Calculated properties

Q: What does transition-state theory on optB88-vdW//r²SCAN+rVV10 (no better than guessing on published processes) give for the initial uptake of RuO4 after the inhibitor thiophene (100 Pa; a full layer wherever it stays) on uncovered TiN(100) vs. amorphous Si3N4 functionalized with NH2 at 4.3/nm² and NH at 4.3/nm² (precursor partial pressure 10 Pa) (remark: r2SCAN+rVV10 missed its lab check on sticking probabilities; first steps on ideal surfaces, not a film's selectivity; one patch of a glass that a learned potential made; the slab has a lower form; this approach missed its lab check on selectivity)?
A: The decimal log of the ratio of uptake rates on TiN(100) and on Si3N4 at 150 °C is 7.9 and the decimal log of the ratio of uptake rates on TiN(100) and on Si3N4 at 250 °C is 7.3.